Computed values

PbBeF<sub>4</sub> in Pnma, #62 was studied in DFT (r2SCAN), where its electronic permittivity equals 2.73, its lowest optical vibration at Γ equals -50 cm⁻¹ and its highest vibration at Γ, with the longitudinal shift equals 931 cm⁻¹.